[RPBE] titanium disilicide in Fddd, no. 70, B-vacancy pair (B_{i}–v_{Ti}), in a hole beside the vacant site, with a the shortest axis and c the longest (remark: not checked against measurements): formation energy relative to that of off-center B on Ti's site = -0.84 eV, relative formation energy of B (most stable site = 0) under extreme Ti-rich conditions, at which a native defect forms at no energy cost = 3.51 eV, relative formation energy of B (most stable site = 0) under extreme Si-rich conditions, at which a native defect forms at no energy cost = 0.14 eV, formation energy relative to the most stable B site, at the midpoint of the chemical potential range = 1.82 eV